## CsSiB3O7 (Pna21)
r2SCAN meta-GGA results
field gradient Vzz (Cs): -4.10 ×10²¹ V/m²
field gradient's asymmetry (Cs): 0.49
quadrupole coupling size (Cs): 0.340 MHz
highest NQR line (Cs): 0.071 MHz
field gradient Vzz (Si): -2.16 ×10²¹ V/m²
field gradient's asymmetry (Si): 0.80

## U2N2Po (#139)
r2SCAN meta-GGA results
site moments (U): 1.61 μB
site moments (N): -0.13 μB
site moments (Po): -0.07 μB